Crystal; Space group; Case; Method; Remark; Result
Al-doped Mo(100) (one substitutional dopant, site 4.6 Å below the surface); -; -; RPBE on rescaled rev-vdW-DF2 geometries; the same calculation in rev-vdW-DF2 missed its lab check on pure metals; substitution energy (Al taken from solid Al, Mo returned to solid Mo) -0.13 eV
bare Ru(0001) surface; -; "S atom (in CH3S; bonded to C, and to 3 Ru of the surface) of reacted MeSH (split into CH3S (on Ru) and H (on Ru)), adsorption density 0.99 nm⁻²"; r2SCAN+rVV10; other products may be lower; "bond length S-C 1.82 Å; shortest bond length S-Ru (to the surface) 2.28 Å; longest bond length S-Ru (to the surface) 2.29 Å; height above the adsorbate-free surface's top heavy atom 1.7 Å"
tetragonal TiAl₃; I4/mmm; Ir-on-Al substitution, lowest-energy inequivalent site; optB86b-vdW on r2SCAN geometries; not checked against measurements; solution energy (against bulk Ir and bulk Al) -0.35 eV
polar orthorhombic (Pca21) Hf0.5Zr0.5O2 with In on 18.8% of the cation sites and compensating vacancies on 4.69% of the O sites; -; stress-free, one quasi-random Hf13Zr13In6O61 cell; r2SCAN+rVV10; "the polar phase is strongly distorted; a more distorted form of the stress-free polar phase is lower"; "mean static permittivity (at fixed strain) 25.4; static permittivity along the long axis a (at fixed strain) 22.5; static permittivity along b (at fixed strain) 25.4; static permittivity along the polar axis c (at fixed strain) 28.3"
gaseous Re(OH)4⁻; -; triplet, anion of: tetrahydroxorhenium; PBE0-D3(BJ)//ωB97X-D3(BJ); a ground state's spin is unsure; electronic energy of the quintet relative to the triplet -0.04 eV
one Cu atom adsorbed on the Ta(110) slab with an applied equibiaxial tensile strain of 3%; -; -; transition-state theory on r2SCAN+rVV10; "not checked against measurements; the program warned about an electronic state"; "rate per path of hopping in the easiest direction (25 °C) 1.8e+06 s⁻¹; rate per path of hopping in the easiest direction (100 °C) 2.6e+07 s⁻¹; rate per path of hopping in the easiest direction (250 °C) 5.4e+08 s⁻¹; rate per path of hopping in the easiest direction (400 °C) 2.9e+09 s⁻¹"
C₂H₄ adsorbed on the hydroxylated monoclinic ZrO₂ (1̄11) surface (4.5 bridging OH/nm²); -; undissociated, 0.75 molecules/nm²; HSE06-D3//r2SCAN+rVV10; not checked against measurements; adsorption energy (negative if bound) -0.62 eV
amorphous gallium zinc oxide with an atomic Ga:Zn ratio of 1:1; -; "O atom (bonded to 2 Ga and 1 Zn; 3.62 Å from the defect) at an O vacancy holding one H (charge +1; as H on metal; the missing O was bonded to 2 Ga and 1 Zn; nearest metals Zn at 1.9 Å, Ga at 2.1 Å, Ga at 2.2 Å, Ga at 3.2 Å and Zn at 3.2 Å)"; LAK on r2SCAN geometries; "such values missed their lab check; a learned potential made the glass"; quadrupole coupling C_Q of ¹⁷O 4.41 MHz
cubic Co; Fm3̄m; freestanding 0.8-nm-thick (111)-oriented thin film, 4 monolayers; RPBE on rescaled PBEsol geometries; a lower magnetic state may have been missed; density of states at the Fermi level 0.593 states/(eV atom)
gas-phase ion-pair formation e⁻ + AlMe2(OH2) → AlMe2⁻ + H2O⁺ + e⁻; -; -; B2GP-PLYP-D3(BJ)//ωB97X-D3(BJ); not checked against measurements; thermochemical threshold energy at 0 K 12.16 eV
8-formula-unit anatase TiO₂ cell containing 2 substitutional Al_Ti and 2 interstitial H_i; -; most stable arrangement identified, P21 cell fully relaxed at 0 GPa, ideal anatase axis convention with a ≤ b; PBEsol on r2SCAN+rVV10 geometries; not checked against measurements; "mean Born effective charge of O along a -2.88 e; mean Born effective charge of O along b -2.88 e; mean Born effective charge of O along c -2.30 e; mean Born effective charge of H along a 0.75 e; mean Born effective charge of H along b 0.75 e; mean Born effective charge of H along c 0.46 e"
C; Fd-3m; interstitial C, charge +1, spin 1/2, about D2 symmetry, nucleus: C with 4 C at 1.51 to 1.55 Å, 2.19 Å from the atom with the most spin, mean of 4 alike; HSE06 hybrid DFT; -; "isotropic ¹³C hyperfine coupling a 9.94 MHz; axial ¹³C hyperfine coupling b (A∥ = a + 2b) 0.85 MHz; net spin on the atom (in its Voronoi cell) 0.003 electrons; net s spin on the atom (in its PAW sphere) 0.001 electrons"
amorphous HfO2 between Pt(111) electrodes; -; "Pt atom (bonded to 9 Pt at 2.72 to 2.85 Å; in the electrode's outer plane) in a stack"; LAK ΔSCF on r2SCAN geometries; "atoms' shifts narrowly missed their lab check; one small model of the interface; the stack has a lower, rebuilt form"; core-level Pt 4f binding-energy shift (relative to the mean line inside the electrode) -0.17 eV
gaseous InMe2(OiPr); -; name: isopropoxodimethylindium; ωB97M-V//ωB97X-D3(BJ); -; change in the cation's energy on relaxing from the neutral's geometry -0.78 eV
amorphous InGaZnO4 of low density (5.24 g/cm³); -; Ga atom (bonded to 4 O at 1.82 to 1.95 Å), defect-free, quenched sample 1; r2SCAN meta-GGA; "such values missed their lab check; a learned potential made the glass"; "quadrupole coupling C_Q of ⁷¹Ga 22.8 MHz; field-gradient asymmetry η 0.22"
α-Al₂O₃; -; Al vacancy neighboring a C-on-Al substitution, charge +1, spin 3/2, about C1 symmetry, nucleus: O with 3 Al at 1.87 to 1.98 Å, with the most spin; r2SCAN on HSE06 geometries; "a state with opposed spins is lower; the ground state is unsure"; "quadrupole coupling eQVzz/h of ¹⁷O -10.9 MHz; net spin on the atom (in its Voronoi cell) 0.698 electrons"
C₂H₅ adsorbate layer on the Al-terminated (110) surface of γ-TiAl; -; simulation cell of 1.37 nm² in the surface plane; RPBE//rev-vdW-DF2; not checked against measurements; mean formation energy per adsorbate (0.7 per nm², against CH4(g) and H2(g)) 1.72 eV
beta-Si3N4; P63/m; Mg on Si's site next to a vacancy of N, on the N site with 3 Si neighbours at a mean 1.73 Å, net spin 1 μB at charge 0 and 0 μB at charge -1; HSE06 + one-dimensional multiphonon theory; "one charge is never the lowest (negative U); the carrier changes its orbital on the way; from an extrapolated curve; near or past the s-wave limit, so it only shows fast capture; such values missed their lab check badly, and real capture can be far faster"; "direct multiphonon capture cross-section at 300 K (hole capture at charge -1) 4.2e-14 cm²; direct multiphonon capture cross-section at 150 K (hole capture at charge -1) 7.7e-14 cm²; direct multiphonon capture cross-section at 450 K (hole capture at charge -1) 2.9e-14 cm²; direct multiphonon capture coefficient at 300 K (hole capture at charge -1) 4.8e-07 cm³/s; activation energy of the capture cross-section near 300 K (hole capture at charge -1) -0.02 eV"
adsorbed tungsten cluster of 6 atoms on single-layer WSe₂; -; most stable three-dimensional or standing geometry; r2SCAN+rVV10; -; "shortest W-W distance within the cluster 2.40 Å; shortest distance to a surface Se atom 2.45 Å; net Bader charge on the cluster 1.20 e; net Hirshfeld spin moment on the cluster 0.0 μB; adhesion energy against the free cluster frozen in this shape (positive if bound) 4.59 eV"
α-cristobalite SiO2(101) with 4.9 single silanols per nm²; -; "reaction O-SiMe2(NMe2)* + O3 → O-SiMe2(NMeCH2-OOOH)* (oxidant's insertion; following O-H* + SiMe2(NMe2)2 → O-SiMe2(NMe2)* + HNMe2; the grafted Si is bonded to one O of the surface), 1.63 nm² cell"; rev-vdW-DF2//r2SCAN+rVV10; "not checked against measurements; a lower path may exist; one determinant describes ozone poorly"; "transition-state energy (relative to the separated reactants) -0.29 eV; reverse barrier 1.53 eV"
HfO₂ (amorphous, 6.7 surface OH per nm²); -; Al atom (bonded to O and 2 C, and to O of the surface) of intact adsorbed AlMe2(OiPr), adsorption density 0.84 nm⁻²; r2SCAN on r2SCAN+rVV10 geometries; one small patch, and a learned potential made the glass; "Bader charge of Al (ground state) 2.36 e; Bader charge of Al (with the core hole, counting its charge) 2.56 e; adsorbate's gain of Bader electrons with the core hole (which overstates the charge transfer) 0.20"
the gas-phase dissociative ionization e⁻ + Hf(O)H → HfO + H⁺ + 2 e⁻; -; -; r2SCAN-D4//ωB97X-D3(BJ); not checked against measurements; thermochemical threshold energy at 0 K 16.27 eV
the reaction CH3C(CH)OH* → CH3C(CH)O* + H* on Al-terminated RuAl(100); -; -; r2SCAN+rVV10//rev-vdW-DF2; not checked against measurements; reaction energy (each species adsorbed separately) -0.71 eV
interstitial Cu in amorphous Al₂SiO₅; -; q = +1, mean over supercells; r2SCAN meta-GGA; a learned potential made the glass; "Bader charge of Cu (at the start of migration) 0.71 e; net spin moment (at the start of migration) 0 μB; distance from Cu to its nearest atom (at the start of migration) 1.86 Å; strain energy of the glass (at the start of migration) 0.55 eV"